Simulation summary

[harmonic transition-state theory on RPBE//rev-vdW-DF2] the reaction CH3NCH2* → CH2NCH2* + H* on Si-terminated tetragonal WSi2(112): log10 of the backward rate constant in s⁻¹ (300 °C, per site at unit coverages) = 3.3, log10 of the reaction probability per collision from the gas (300 °C) = -2.5
[r2SCAN+rVV10] PCl3 adsorbed on the bare (110) facet of Mo, coverage 0.89 per nm², reacted: split into P (on Mo) and 3 × Cl (on Mo), 3 P-Cl bonds opened: net Bader charge on the adsorbate's original atoms = -2.63 e, work function change on adsorption = -0.01 eV
[scalar-relativistic Hartree-Fock] two-atom system of uncharged Ca and Cd in free space, lowest electronic state found, classical scattering by the repulsive part of the potential, by centre-of-mass energy (remark: not checked against measurements): momentum-transfer cross section (at 100 eV) = 4.44 Å², momentum-transfer cross section (at 300 eV) = 2.60 Å², momentum-transfer cross section (at 1000 eV) = 1.39 Å², momentum-transfer cross section (at 3000 eV) = 0.694 Å²
[transition-state theory on r2SCAN+rVV10 (no better than guessing on published processes)] bare Mo(110) vs. amorphous Si3N4 (4.3 nm⁻² NH2, 4.3 nm⁻² NH), initial uptake of tricarbonyl(cycloheptatriene)molybdenum after the inhibitor 3-hexyne (100 Pa; a layer with a one-molecule gap in each cell wherever it stays), precursor at 10 Pa (remark: this method missed its lab check on sticking probabilities; first steps on ideal surfaces, not a film's selectivity; one patch of a glass that a learned potential made; the slab has a lower form; this approach missed its lab check on selectivity; uptake on Mo(110) is rough): log10 of the uptake rate on Mo(110) over that on Si3N4 (150 °C) = 13.5, log10 of the uptake rate on Mo(110) over that on Si3N4 (250 °C) = 12.0, log10 of the uptake rate on Mo(110) over that on Si3N4 (350 °C) = 11.0
[DFT-r2SCAN] amorphous-phase In2O3, O atom (bonded to 4 In at 2.13 to 2.41 Å), defect-free, quenched sample 4 (remark: such values missed their lab check; a learned potential made the glass): quadrupole coupling C_Q of ¹⁷O = -1.11 MHz, field-gradient asymmetry η = 0.59
[PW6B95-D3(BJ)//ωB97X-D3(BJ)] reactant complex of the gas-phase oxidative addition MoCp2 + Si2H6 → Mo(SiH3)2Cp2, triplet (remark: not checked against measurements): enthalpy at 298 K relative to the separated reactants = -18.3 kJ/mol
[r2SCAN-D4//ωB97X-D3(BJ)] gas-phase dissociative ionization e⁻ + Ge(NMe2) → Ge⁺ + NMe2 + 2 e⁻ (remark: not checked against measurements): thermochemical threshold energy at 0 K = 11.08 eV
[PBEsol (partly with r2SCAN force constants) + T-matrix and Boltzmann transport] B1 magnesium monoxide, point defect As(Mg), charge +1, no free-carrier scattering, 1e20 defects/cm³ (remark: the same calculation in r2SCAN missed its lab check on dopants that give free carriers; the defect's scattering is probably a little low): mean phonon-defect scattering rate (2 THz) = 0.54 ns⁻¹, mean phonon-defect scattering rate (3 THz) = 4.1 ns⁻¹, mean phonon-defect scattering rate (4 THz) = 49 ns⁻¹, mean phonon-defect scattering rate (6 THz) = 92 ns⁻¹, mean phonon-defect scattering rate (8 THz) = 84 ns⁻¹, mean phonon-defect scattering rate (12 THz) = 140 ns⁻¹
[harmonic transition-state theory on RPBE//rev-vdW-DF2] the reaction WHBr* → WH* + Br* on W(110): log10 of the forward rate constant in s⁻¹ (200 °C) = 7.0, log10 of the forward rate constant in s⁻¹ (300 °C) = 8.0, log10 of the forward rate constant in s⁻¹ (400 °C) = 8.7, log10 of the backward rate constant in s⁻¹ (300 °C, per site at unit coverages) = 11.0
[RPBE-D3//r2SCAN+rVV10] AlMeCl2 adsorbed on bare Si(100), with buckled dimers (p(2×2)), coverage 0.85 per nm², reacted: split into AlCl2 (on Si) and CH3 (on Si), 1 Al-C bond opened (remark: the same calculation in r2SCAN+rVV10 missed its lab check; counts from the monomer, though the vapour can be largely dimers; other products may be lower): reactive adsorption energy from the gas (negative if exothermic) = -2.23 eV
[r2SCAN+rVV10] amorphous Si46N32C26H28 (SiCN:H, [H] = 21 at.%), reaction Si-N + HF → Si-F + H-N of one molecule with one Si-N bond, at one 1.79 Å bond picked as typical, with the attacked Si bonded to 3 N and 1 C, and the leaving N to 3 Si at angles of 116° and 120° to the bond (remark: not checked against measurements; the glass is a bond-switching model; this glass's gap and easiest reactions may be those of defects): energy of the molecule beside the bond before it reacts (relative to the free gas and the empty glass) = -0.75 eV
[r2SCAN+rVV10] lone Sb atom on a substrate-free pristine 1T-TiS2 single layer, where it lands, in a periodic sheet of 48 atoms: work function (on the atom's side) = 4.94 eV
[rev-vdW-DF2//r2SCAN+rVV10] a-Al2O3 with a surface OH coverage of 7.2 per nm², reaction O-H* + MoO2Cl2 → O-MoO2Cl* + HCl at a full inhibitor layer of pyrrole (bound by pyrrole + OH* → C4H4N* + H2O; 2.7 per nm²), 1.11 nm² cell (remark: not checked against measurements; one patch of a glass that a learned potential made; the slab has a lower form): transition-state energy (relative to the separated reactants) = 0.22 eV, activation barrier (from the adsorbed state) = 1.19 eV, reaction energy (from the separated reactants to the adsorbed products) = -0.16 eV, reaction energy (from the separated reactants to the separated products) = 0.12 eV
[DFT-r2SCAN] a-InGaZnO4 at a low density of 5.24 g/cm³, O atom (neighbours Ga at 1.83 Å (which has 4 O), Zn at 1.90 Å (3 O), In at 2.07 Å (6 O); 2.95 Å from the defect) at an O vacancy holding one H (charge -1; as H on metal; the missing O was bonded to 2 Ga and 2 Zn; nearest metals Ga at 1.8 Å, Zn at 2.5 Å, Ga at 2.9 Å, In at 3.3 Å and Zn at 3.5 Å) (remark: not checked against measurements; a learned potential made the glass; it may ionize in a larger cell; metals trap two of the electrons, and in HSE06 such forms are almost never as stable as charge +1; includes a lasting rearrangement of the glass; without the cell's charged background, about 0.2 eV higher per unit of positive charge; with the core hole its sign may differ): initial-state O 1s binding-energy shift (relative to its element's mean in the defect-free film) = -0.48 eV, initial-state O 1s binding-energy shift (relative to the same atom without the defect) = -0.39 eV
[ωB97M-V/SMD//B3LYP-D4 with no outer waters] [CoF6]3- in aqueous media, octahedral, singlet (remark: a species may have a lower form): intrinsic atomic orbital charge on Co = 1.65 e, mean intrinsic atomic orbital charge per F ligand = -0.78 e
[r2SCAN with HSE06 band edges] zinc-blende GeSi, point defect Ag(Si) (remark: less sure for a partly filled d or f shell; a charge may not be stable): transition level above valence band (-1/-2) = 1.02 eV, transition level below conduction band (-1/-2) = 0.07 eV
[r2SCAN+rVV10] H-free a-SiO_xC_y with 9 at.% C (cell composition Si42C10O64), one CH4 molecule, at one cell's bottleneck, in a ring of 8 Si, 2 C and 6 O atoms, centred 1.42 Å from the nearest atom of the undisturbed glass, closest contact H to O 2.03 Å (remark: not checked against measurements; the glass is a bond-switching model): barrier to permeation (highest point of the easiest path through the glass, relative to the free gas) = 4.46 eV, barrier to diffusion (highest point of the easiest path through the glass, relative to the lowest site) = 4.83 eV, zero-point correction to the barrier to permeation = 0.20 eV
[DFT-r2SCAN] a-InGaZnO (In:Ga:Zn = 3:1:2) with one O atom replaced by F, at an O site originally bonded to Ga at 1.85 Å, Zn at 2.02 Å, Zn at 2.05 Å, In at 2.11 Å, Fermi level at the conduction band minimum, against ½F2 and ½O2 (remark: a learned potential made the glass; not checked against measurements; one site in one model; in a larger cell the conduction band may take its electrons; the ion has left its site, so it's more like an interstitial near a neutral vacancy; includes a lasting rearrangement of the glass): formation energy (charge -1) = 0.75 eV
[RPBE//rev-vdW-DF2] RuO(tmm) adsorbed on Ru(10-15), tmm: trimethylenemethane (remark: the same calculation in rev-vdW-DF2 missed its lab check): formation energy (against Ru(s), CH4(g), H2O(g) and H2(g)) = 3.51 eV
[rev-vdW-DF2] 4L MoSe2 (AbA/BcB/CaC/AbA), sites lettered from the bottom, anions in capitals, doped by two symmetric gates, carriers at 300 K, atoms held fixed (remark: not checked against measurements): share of the carriers on layer 1 from the bottom with 0.3×10¹³ electrons per cm² = 0.30, share of the carriers on layer 2 from the bottom with 0.3×10¹³ electrons per cm² = 0.41, share of the carriers on layer 3 from the bottom with 0.3×10¹³ electrons per cm² = 0.23, share of the carriers on layer 4 from the bottom with 0.3×10¹³ electrons per cm² = 0.06, share of the carriers on layer 1 from the bottom with 1×10¹³ electrons per cm² = 0.29, share of the carriers on layer 2 from the bottom with 1×10¹³ electrons per cm² = 0.38
[B2GP-PLYP-D3(BJ)//ωB97X-D3(BJ)] gas-phase dissociative ionization e⁻ + nPrCOOH → CH3CH2CH2CO⁺ + OH + 2 e⁻, parent molecule: butyric acid (remark: this method's mean absolute error is over its lab check's limit): thermochemical threshold energy at 0 K = 11.15 eV
[r2SCAN + T-matrix and Boltzmann transport] w-aluminium nitride, point defect Si(i), charge +2, no free-carrier scattering, 1e20 defects/cm³ (remark: this method missed its lab check on dopants that give free carriers; the defect's scattering is probably a little low; rough, as a distortion around the defect is nearly unstable): mean phonon-defect scattering rate from the force-constant change alone (2 THz) = 25 ns⁻¹, mean phonon-defect scattering rate from the force-constant change alone (3 THz) = 20 ns⁻¹, mean phonon-defect scattering rate from the force-constant change alone (4 THz) = 29 ns⁻¹, mean phonon-defect scattering rate from the force-constant change alone (6 THz) = 120 ns⁻¹, mean phonon-defect scattering rate from the force-constant change alone (8 THz) = 180 ns⁻¹, mean phonon-defect scattering rate from the force-constant change alone (12 THz) = 220 ns⁻¹
[DD-r2SCAN] cubic diamond (carbon), point defect Mo(C), net spin 0 μB at charge +2 and 1 μB at charge +1 (remark: such values missed their lab check): relaxation energy (charge +2, from the geometry of charge +1) = 1.07 eV, Huang Rhys factor (charge +2, from the geometry of charge +1) = 25, effective phonon energy (charge +2, along the +2/+1 configuration coordinate) = 42 meV, relaxation energy (charge +1, from the geometry of charge +2) = 0.67 eV, Huang Rhys factor (charge +1, from the geometry of charge +2) = 24, effective phonon energy (charge +1, along the +2/+1 configuration coordinate) = 27 meV
[LAK ΔSCF on r2SCAN geometries] amorphous In-Ga-Zn oxide (In:Ga:Zn = 1:3:2), Zn atom (neighbours O at 2.02, 2.02, 2.08, 2.13 and 2.37 Å; nearest metal Ga at 2.81 Å), defect-free, quenched sample 5 (remark: not checked against measurements; a learned potential made the glass): core-level Zn 2p binding-energy shift (relative to its element's mean in the defect-free film) = 0.36 eV